DFT results

| Formula | Symmetry | Case | Method | Remark | Result |
|---|---|---|---|---|---|
| cubic Ta (elemental tantalum) | Im-3m, cubic | interstitial O diffusion | PBEsol on rescaled r2SCAN geometries | the same calculation in r2SCAN missed its lab check on diffusivities | migration barrier for diffusion in three dimensions (without zero-point energy) 1.00 eV; migration barrier for diffusion in three dimensions (with zero-point energy from r2SCAN) 0.98 eV |
| cubic Mo (molybdenum) | Im-3m, cubic | interstitial F diffusion | r²SCAN | not checked against measurements | migration barrier for diffusion in three dimensions (without zero-point energy) 0.19 eV; migration barrier for diffusion in three dimensions (with zero-point energy) 0.17 eV |
| Ni3Si | Pm-3m | N migration by the interstitial mechanism | RPBE on rescaled r2SCAN geometries | not checked against measurements; reaching this path from the most stable site may cost more | migration barrier for diffusion in three dimensions (without zero-point energy) 1.04 eV; migration barrier for diffusion in three dimensions (with zero-point energy from r2SCAN) 1.00 eV |
| Ir | Fm-3m | P migration by the interstitial mechanism | PBEsol on rescaled r2SCAN geometries | not checked against measurements; the small cell strains the interstitial, raising its energy; the small cell strains the saddle, raising its energy | migration barrier for diffusion in three dimensions (without zero-point energy) 2.30 eV; migration barrier for diffusion in three dimensions (with zero-point energy from r2SCAN) 2.28 eV |
| cubic TiN (titanium(III) nitride) | Fm-3m, cubic | interstitial I diffusion, at rest I takes a site of N and pushes that atom out | r2SCAN+rVV10 on rescaled r2SCAN geometries | not checked against measurements; the small cell strains the interstitial, raising its energy; the small cell strains the saddle, raising its energy; a lower path may have been missed | migration barrier for diffusion in three dimensions (without zero-point energy) 3.89 eV; migration barrier for diffusion in three dimensions (with zero-point energy from r2SCAN) 3.87 eV |
| orthorhombic Ni2Si (dinickel silicide) | Pnma, orthorhombic | interstitial F diffusion | RPBE on rescaled r2SCAN geometries | not checked against measurements | migration barrier for diffusion in three dimensions (without zero-point energy) 0.63 eV; migration barrier for diffusion in three dimensions (with zero-point energy from r2SCAN) 0.60 eV |
| Al3Sc | Pm-3m | C migration by the interstitial mechanism | r2SCAN+rVV10 on rescaled r2SCAN geometries | not checked against measurements | migration barrier for diffusion in three dimensions (without zero-point energy) 1.97 eV; migration barrier for diffusion in three dimensions (with zero-point energy from r2SCAN) 1.94 eV |
| hexagonal TaB2 (tantalum diboride) | P6/mmm, hexagonal | interstitial H diffusion | PBEsol on rescaled r2SCAN geometries | not checked against measurements; the real crystal is probably full of vacancies, unlike this ideal one | migration barrier for diffusion in three dimensions (without zero-point energy) 1.26 eV; migration barrier for diffusion in three dimensions (with zero-point energy from r2SCAN) 1.25 eV |
| cubic ZrN (zirconium(III) nitride) | Fm-3m, cubic | interstitial Cl diffusion, at rest Cl takes a site of N and pushes that atom out | r2SCAN+rVV10 on rescaled r2SCAN geometries | not checked against measurements; the small cell strains the interstitial, raising its energy; the small cell strains the saddle, raising its energy | migration barrier for diffusion in three dimensions (without zero-point energy) 2.25 eV; migration barrier for diffusion in three dimensions (with zero-point energy from r2SCAN) 2.24 eV |
| cubic Os-Al compound OsAl | Pm-3m, cubic | interstitial N diffusion | RPBE on rescaled r2SCAN geometries | not checked against measurements | migration barrier for diffusion in three dimensions (without zero-point energy) 1.52 eV; migration barrier for diffusion in three dimensions (with zero-point energy from r2SCAN) 1.49 eV |
| orthorhombic TiSi2 (titanium disilicide) | Fddd, orthorhombic | interstitial Cl diffusion, at rest Cl takes a site of Si and pushes that atom out | r²SCAN | not checked against measurements | migration barrier for diffusion in three dimensions (without zero-point energy) 1.65 eV; migration barrier for diffusion in three dimensions (with zero-point energy) 1.64 eV |
| cubic Pt (platinum) | Fm-3m, cubic | interstitial B diffusion | r²SCAN | this method missed its lab check on diffusivities; run without spin, though r2SCAN would give the crystal moments | migration barrier for diffusion in three dimensions (without zero-point energy) 1.22 eV; migration barrier for diffusion in three dimensions (with zero-point energy) 1.20 eV |
| orthorhombic NiSi (nickel monosilicide) | Pnma, orthorhombic | interstitial P diffusion, at rest P takes a site of Ni and pushes that atom out | RPBE on rescaled r2SCAN geometries | not checked against measurements; reaching this path from the most stable site may cost more | migration barrier for diffusion in three dimensions (without zero-point energy) 1.64 eV; migration barrier for diffusion in three dimensions (with zero-point energy from r2SCAN) 1.62 eV |
| W | Pm-3n | H migration by the interstitial mechanism | r²SCAN | this method missed its lab check on activation energies | migration barrier for diffusion in three dimensions (without zero-point energy) 0.28 eV; migration barrier for diffusion in three dimensions (with zero-point energy) 0.27 eV |
| cubic Rh (elemental rhodium) | Fm-3m, cubic | interstitial C diffusion | r²SCAN | this method missed its lab check on diffusivities | migration barrier for diffusion in three dimensions (without zero-point energy) 1.63 eV; migration barrier for diffusion in three dimensions (with zero-point energy) 1.62 eV |
| hexagonal TaN (tantalum(III) nitride) | P-6m2, hexagonal | interstitial F diffusion | r²SCAN | not checked against measurements; a lower path may have been missed | migration barrier for diffusion in three dimensions (without zero-point energy) 4.91 eV; migration barrier for diffusion in three dimensions (with zero-point energy) 4.87 eV |
| V | Im-3m | C migration by the interstitial mechanism | r²SCAN | this method missed its lab check on diffusivities; run without spin, though r2SCAN would give the crystal moments | migration barrier for diffusion in three dimensions (without zero-point energy) 1.13 eV; migration barrier for diffusion in three dimensions (with zero-point energy) 1.09 eV |
| cubic PtAl2 (platinum dialuminide) | Fm-3m, cubic | interstitial H diffusion | PBEsol on rescaled r2SCAN geometries | not checked against measurements; the saddle has a very soft mode, so its vibrations are rough | migration barrier for diffusion in three dimensions (with zero-point energy from r2SCAN) 0.26 eV |
| hexagonal TiB2 (titanium diboride) | P6/mmm, hexagonal | interstitial H diffusion | RPBE on rescaled r2SCAN geometries | not checked against measurements | migration barrier for diffusion in three dimensions (without zero-point energy) 1.47 eV; migration barrier for diffusion in three dimensions (with zero-point energy from r2SCAN) 1.48 eV |
| tetragonal CuAl2 (copper dialuminide) | I4/mcm, tetragonal | interstitial Cl diffusion | r2SCAN+rVV10 on rescaled r2SCAN geometries | not checked against measurements | migration barrier for diffusion in three dimensions (without zero-point energy) 2.03 eV; migration barrier for diffusion in three dimensions (with zero-point energy from r2SCAN) 2.02 eV |
| CoSi | P213 | F migration by the interstitial mechanism | PBEsol on rescaled r2SCAN geometries | not checked against measurements | migration barrier for diffusion in three dimensions (without zero-point energy) 0.52 eV; migration barrier for diffusion in three dimensions (with zero-point energy from r2SCAN) 0.49 eV |
| hexagonal VSi2 (vanadium disilicide) | P6_222, hexagonal | interstitial H diffusion | r2SCAN+rVV10 on rescaled r2SCAN geometries | not checked against measurements | migration barrier for diffusion in three dimensions (without zero-point energy) 0.52 eV; migration barrier for diffusion in three dimensions (with zero-point energy from r2SCAN) 0.51 eV |
| WN | Pm-3m | F migration by the interstitial mechanism, at rest F takes a site of N and pushes that atom out | r2SCAN+rVV10 on rescaled r2SCAN geometries | not checked against measurements; the lowest interstitial has a host atom off its site, which may take a high barrier to reach; in the undisturbed crystal it would dissolve less, bind to vacancies much more strongly and perhaps move faster; a lower path may have been missed; reaching this path from the most stable site may cost more | migration barrier for diffusion in three dimensions (without zero-point energy) 4.69 eV; migration barrier for diffusion in three dimensions (with zero-point energy from r2SCAN) 4.72 eV |
| Co | Fm-3m | N migration by the interstitial mechanism, ferromagnetic | RPBE | this method missed its lab check on diffusivities | migration barrier for diffusion in three dimensions (without zero-point energy) 1.46 eV; migration barrier for diffusion in three dimensions (with zero-point energy) 1.44 eV |
| Ti2N | P42/mnm | C migration by the interstitial mechanism, at rest C takes a site of N and pushes that atom out | RPBE on rescaled r2SCAN geometries | not checked against measurements; the lowest interstitial has a host atom off its site, which may take a high barrier to reach; in the undisturbed crystal it would dissolve less, bind to vacancies much more strongly and perhaps move faster; reaching this path from the most stable site may cost more | migration barrier for diffusion in three dimensions (without zero-point energy) 2.74 eV; migration barrier for diffusion in three dimensions (with zero-point energy from r2SCAN) 2.71 eV |
| orthorhombic IrSi (iridium monosilicide) | Pnma, orthorhombic | interstitial N diffusion | PBEsol on rescaled r2SCAN geometries | not checked against measurements; reaching this path from the most stable site may cost more | migration barrier for diffusion in three dimensions (without zero-point energy) 1.56 eV; migration barrier for diffusion in three dimensions (with zero-point energy from r2SCAN) 1.51 eV |
| cubic TaC (tantalum(IV) carbide) | Fm-3m, cubic | interstitial F diffusion, at rest F takes a site of C and pushes that atom out | PBEsol on rescaled r2SCAN geometries | not checked against measurements | migration barrier for diffusion in three dimensions (without zero-point energy) 1.30 eV; migration barrier for diffusion in three dimensions (with zero-point energy from r2SCAN) 1.31 eV |
| RhAl | Pm-3m | H migration by the interstitial mechanism | r²SCAN | not checked against measurements | migration barrier for diffusion in three dimensions (without zero-point energy) 0.35 eV; migration barrier for diffusion in three dimensions (with zero-point energy) 0.36 eV |
| AuAl2 | Fm-3m | H migration by the interstitial mechanism | r²SCAN | not checked against measurements | migration barrier for diffusion in three dimensions (without zero-point energy) 0.10 eV; migration barrier for diffusion in three dimensions (with zero-point energy) 0.04 eV |
| TiAl3 | I4/mmm | C migration by the interstitial mechanism | r2SCAN+rVV10 on rescaled r2SCAN geometries | not checked against measurements | migration barrier for diffusion in three dimensions (without zero-point energy) 2.33 eV; migration barrier for diffusion in three dimensions (with zero-point energy from r2SCAN) 2.30 eV |
| cubic TiC (titanium(IV) carbide) | Fm-3m, cubic | interstitial H diffusion | r2SCAN+rVV10 on rescaled r2SCAN geometries | not checked against measurements | migration barrier for diffusion in three dimensions (without zero-point energy) 0.56 eV; migration barrier for diffusion in three dimensions (with zero-point energy from r2SCAN) 0.35 eV |
| hexagonal Ru (elemental ruthenium) | P6_3/mmc, hexagonal | interstitial Br diffusion | r2SCAN+rVV10 on rescaled r2SCAN geometries | not checked against measurements; the small cell strains the interstitial, raising its energy; the small cell strains the saddle, raising its energy | migration barrier for diffusion in three dimensions (without zero-point energy) 0.98 eV; migration barrier for diffusion in three dimensions (with zero-point energy from r2SCAN) 0.95 eV |